{"compound": "SiH₂I adspecies on the Si termination of NbSi₂(101̄2)", "method": "rev-vdW-DF2", "remark": "a bond is so stretched that an adsorbate may be little more than its pieces", "q_Bader(ads) [e]": -0.58, "adsorption-induced work function change at a coverage of one adsorbate per 1.53 nm² [eV]": -0.14, "highest harmonic vibrational frequency of the adsorbate [cm^-1]": 2123}
{"compound": "CH2CHCH adsorbed on Co(0001)", "method": "rev-vdW-DF2", "q_Bader(ads) [e]": -0.69, "adsorption-induced work function change at a coverage of one adsorbate per 0.85 nm² [eV]": -0.67, "highest harmonic vibrational frequency of the adsorbate [cm^-1]": 3023}
{"compound": "SiH₂ adsorbate on a bare silicon (100) substrate, p(2×2) buckled-dimer surface", "system": "not dissociated, surface concentration 0.85E14 cm-2", "method": "r²SCAN+rVV10", "total Bader charge summed over the adsorbate atoms, net of nuclear charge [e]": 0.13, "vacuum level shift ΔE_vac due to adsorption [eV]": -0.24}
{"compound": "Al/Sc-terminated Al₃Sc(111) with adsorbed C₂H₅", "method": "rev-vdW-DF2", "q_Bader(ads) [e]": -0.74, "adsorption-induced work function change at a coverage of one adsorbate per 1.16 nm² [eV]": -0.44, "highest harmonic vibrational frequency of the adsorbate [cm^-1]": 2985}